DFT results

crystal, space group, system, method, remark, bulk modulus [GPa]
Cu₂ZnSiS₂Te₂, C2, -, PET-MAD-S 1.6 (machine-learned potential), -, 66
Hf5ScRh4, P4/mmm, -, PET-OMat-S (machine-learned potential), -, 134
ZrTa₂Ti₃Sn₃, Amm2, on the lattice of Hf2ZrTi3Sn3, PBEsol, -, 113
Ti₆CrAl₅, P2/m, -, MACE-MPA-0 (machine-learned potential), -, 126
MgNb₂Pt₉, P4/mmm, -, SevenNet-l3i5 (machine-learned potential), -, 208
Ba₄BiO₆, R3̄c, -, PBEsol, -, 77
ZnRhSi₂, Pmmn, -, PBEsol, -, 143
Ba₂BiBr, R3̄m, on the lattice of Ba2BiI, HSE06, -, 14
CaGeSe₂, Fd3̄m, -, PBEsol, -, 59
Pt₂GaSn, Fdd2, -, MACE-MPA-0 (machine-learned potential), -, 108
ScGaGe, Cmcm, -, PBEsol, -, 88
Rb2GeCl4, C2/m, -, PET-OMat-S (machine-learned potential), -, 16
Au₂Pb₅, R3̄m, -, MACE-MPA-0 (machine-learned potential), -, 42
Ag3TlGa2Se6, C2/m, -, PET-OMAD-S (machine-learned potential), -, 68
Cs₄Cu₂PBi, Amm2, -, MACE-MPA-0 (machine-learned potential), -, 15
MnCoZrSi2, I-4m2, -, r²SCAN, doubtful, 156